| formula | case | method | migration barrier (along [0 0 1]) [eV] |
|---|---|---|---|
| α-quartz GeO$_2$ | Be$_{\mathrm{i}}$ diffusion, +2 charge state | HSE06 | 0.50 |